Calculated properties

According to r2SCAN+U, CsCrP$_2$O$_7$ (space group P2$_1$/c, #14) (for T = 300 K) has an intragrain lattice thermal conductivity along a for a grain size of 100 nm of 1.4 W m⁻¹ K⁻¹, a grain-interior phonon thermal conductivity parallel to b at 100 nm grain size of 1.3 W m⁻¹ K⁻¹ and an intragrain lattice thermal conductivity along c for a grain size of 100 nm of 1.6 W m⁻¹ K⁻¹.
At the r2SCAN meta-GGA level, Ba$_3$Pt$_2$O$_9$ (space group R$\bar{3}$c, #167) (for T = 300 K) (remark: metallic, and in good metals electrons carry most of the heat; the lattice part leaves out scattering by electrons, so may be too high) shows an intragrain lattice thermal conductivity along a for a grain size of 100 nm of 1.7 W m⁻¹ K⁻¹, a grain-interior phonon thermal conductivity parallel to b at 100 nm grain size of 1.7 W m⁻¹ K⁻¹ and an intragrain lattice thermal conductivity along c for a grain size of 100 nm of 1.8 W m⁻¹ K⁻¹.
According to r2SCAN meta-GGA, In6IrO12 (space group R-3) (at 300 K) has an intragrain lattice thermal conductivity along a for a grain size of 100 nm of 2.2 W m⁻¹ K⁻¹, a grain-interior phonon thermal conductivity parallel to b at 100 nm grain size of 2.2 W m⁻¹ K⁻¹ and an intragrain lattice thermal conductivity along c for a grain size of 100 nm of 3.2 W m⁻¹ K⁻¹.
At the r2SCAN+rVV10 level, MnPSe3 (space group R-3) (at 600 K) shows an intragrain lattice thermal conductivity along a for a grain size of 100 nm of 1.7 W m⁻¹ K⁻¹, a grain-interior phonon thermal conductivity parallel to b at 100 nm grain size of 1.7 W m⁻¹ K⁻¹ and an intragrain lattice thermal conductivity along c for a grain size of 100 nm of 0.35 W m⁻¹ K⁻¹.
According to r2SCAN+rVV10, Ba$_3$Se$_4$I$_2$ (space group C2/c, #15) (for T = 300 K) has an intragrain lattice thermal conductivity along a for a grain size of 100 nm of 0.60 W m⁻¹ K⁻¹, a grain-interior phonon thermal conductivity parallel to b at 100 nm grain size of 0.53 W m⁻¹ K⁻¹ and an intragrain lattice thermal conductivity along c for a grain size of 100 nm of 0.53 W m⁻¹ K⁻¹.
According to r2SCAN meta-GGA, α-Fe$_6$Ga$_5$ (for T = 600 K) (remark: metallic, and in good metals electrons carry most of the heat; the lattice part leaves out scattering by electrons, so may be too high) has an intragrain lattice thermal conductivity along a for a grain size of 100 nm of 1.4 W m⁻¹ K⁻¹, a grain-interior phonon thermal conductivity parallel to b at 100 nm grain size of 1.2 W m⁻¹ K⁻¹ and an intragrain lattice thermal conductivity along c for a grain size of 100 nm of 1.2 W m⁻¹ K⁻¹.
At the r2SCAN meta-GGA level, double perovskite LiPr$_2$OsO$_6$ (for T = 600 K) shows an intragrain lattice thermal conductivity along a for a grain size of 100 nm of 1.8 W m⁻¹ K⁻¹, a grain-interior phonon thermal conductivity parallel to b at 100 nm grain size of 1.4 W m⁻¹ K⁻¹ and an intragrain lattice thermal conductivity along c for a grain size of 100 nm of 1.8 W m⁻¹ K⁻¹.
According to r2SCAN+rVV10, CsRbVS$_3$ (space group C2/m, #12) (for T = 300 K) has an intragrain lattice thermal conductivity along a for a grain size of 100 nm of 0.62 W m⁻¹ K⁻¹, a grain-interior phonon thermal conductivity parallel to b at 100 nm grain size of 0.80 W m⁻¹ K⁻¹ and an intragrain lattice thermal conductivity along c for a grain size of 100 nm of 0.59 W m⁻¹ K⁻¹.